Simulation summary

We ran PBEsol on r2SCAN+rVV10 geometries on the Cu(111)/w-Zn0.67Mg0.33O(0001)/Cu(111) capacitor in short circuit (8 cation planes thick, ordered alloy with zigzag chains of the rarer cation, fcc Cu strained to fit the film, abrupt single-domain model) (remark: not checked against measurements; a band edge is near the Fermi level in r2SCAN+rVV10, so carriers may spill into the film) and found that its out-of-plane electric field in the film (negative when opposite to the polarization) is 1.6 MV/cm. When a shorted capacitor of polar (Pca21) ZrO2 (001) between Mo(110) electrodes (8 cation planes thick, bcc Mo strained to fit the film, abrupt single-domain model, polarization counted from cubic fluorite, with 1/2 F added for each outermost cation at its top interface, polarized away from the top interface) is calculated with r2SCAN+rVV10 (remark: not checked against measurements), the out-of-plane electric field in the film (negative when opposite to the polarization) is -0.2 MV/cm. We ran r2SCAN+rVV10 on the Pt(111)/w-AlN(0001)/Pt(111) capacitor in short circuit (8 cation planes thick, fcc Pt strained to fit the film, abrupt single-domain model, with 1/3 H added for each outermost cation at its top interface, polarized toward the top interface) (remark: not checked against measurements; an electrode reconstructed) and found that its out-of-plane electric field in the film (negative when opposite to the polarization) is -0.7 MV/cm. We ran RPBE on r2SCAN+rVV10 geometries on a shorted capacitor of polar (Pca21) Hf0.5Zr0.5O2 (001) between RuAl(110) electrodes (8 cation planes thick, ordered alloy, CsCl-type RuAl strained to fit the film, abrupt single-domain model, polarization counted from cubic fluorite, with 1/2 O removed and 1/2 F added for each outermost cation at its top interface, polarized toward the top interface) (remark: not checked against measurements) and found that its out-of-plane electric field in the film (negative when opposite to the polarization) is 3.1 MV/cm.